Crystal; Space group; System; Method; Remark; Result
Al3Ta; I4/mmm; interstitial Ta, D022 structure; r2SCAN + dilute-defect thermodynamics; "not checked against measurements; a host atom left its site as it relaxed; may not be converged with the cell's size"; effective E_f of the defect in stoichiometric material at low T 5.48 eV
zinc-blende SiGe; F-43m; vacancy of Ge next to a vacancy of Si, an ordered alloy, charge -3, spin 1/2, about C1 symmetry, nucleus: Ge with 3 Si at 2.42 to 2.44 Å, with the most spin; DD-PBE0 on HSE06 geometries; sensitive to the k-mesh; local spin population from Voronoi analysis 0.209 electrons
tetragonal (P42/nmc) Hf0.5Zr0.5O2; -; clamped to the polar phase's (011) plane at -2% biaxial strain, in its own lowest orientation, one quasi-random Hf16Zr16O64 cell; r2SCAN; "the same calculation in r2SCAN+rVV10 missed its lab check; the tetragonal cell is distorted, and is tetragonal only on average; functionals disagree widely"; "tr(ε^S)/3 (static, relative) 24.3; static ε^S_33 in the film frame, with the fourfold axis in the film plane 25.2; minimum principal value of the static relative permittivity tensor at fixed strain 19.4; intermediate principal static dielectric constant at constant strain 25.2; greatest principal value of the static relative permittivity tensor at zero strain change 28.3"
freestanding HfO2 membrane with (100) faces and 6 cation layers, derived from the antipolar orthorhombic Pbca polymorph; -; Miller indices referred to a 10.0 × 5.2 × 5.0 Å cell, under +1.5% biaxial strain, clean surfaces; r2SCAN+rVV10; "not checked against measurements; it may have no barrier to the lower form; only metastable"; "tensile (+) or compressive (−) surface stress along the cell's 5.12 Å axis -2.77 N/m; diagonal component of the surface stress tensor perpendicular to the 5.12 Å lattice vector (tension taken as positive) 0.04 N/m; shear surface stress along the 5.12 Å cell edge (absolute value) 0.00 N/m"
gaseous i-C3F7OCH3; -; name: heptafluoroisopropyl methyl ether; ωB97M-V//ωB97X-D3(BJ); not checked against measurements; "AEA (anion consists of loosely bound fragments) 0.66 eV; vertical detachment energy of the anion (weakly bound fragments) 4.87 eV"
reaction Al(C2H5)(EtCp)* → Al(EtCp)* + C2H5* on Al/Co-terminated CoAl(110); -; -; harmonic transition-state theory on r2SCAN+rVV10//rev-vdW-DF2; "the same calculation in rev-vdW-DF2 missed its lab check on barriers; the program warned about an electronic state; the slab's lower magnetic state isn't used"; "base-10 logarithm of the forward reaction rate constant in s⁻¹ at 200 °C -1.7; base-10 logarithm of the forward reaction rate constant in s⁻¹ at 300 °C 0.6; base-10 logarithm of the forward reaction rate constant in s⁻¹ at 400 °C 2.2"
amorphous In-Ga-O with In:Ga = 1:2; -; "O atom (bonded to 1 In and 2 Ga; 3.42 Å from the defect) at interstitial H (charge +1; as a hydroxyl; nearest metals Ga at 2.4 Å, In at 2.5 Å, Ga at 2.6 Å, In at 2.7 Å and Ga at 2.8 Å)"; r2SCAN; "such values missed their lab check; a learned potential made the glass"; "¹⁷O quadrupole coupling constant (C_Q) 4.91 MHz; asymmetry parameter of the nuclear quadrupole interaction 0.33"
Au_W in free-standing monolayer 2H-WS2; -; -; HSE06; "a lower bound, as the guest's own compounds aren't counted; not checked against measurements"; "formation energy of the neutral defect, W-rich, relative to face-centred cubic Au 7.38 eV; formation energy of the neutral defect, S-rich, relative to face-centred cubic Au 4.63 eV"